{"formula": "Sn2Au4La3", "sg": "C2/m", "xc": "r2SCAN", "DOS(E_F) [per eV per atom]": 0.27}
{"formula": "BiCu2Pd5", "sg": "I4/mmm", "xc": "r2SCAN", "E_form [eV/atom]": -0.19}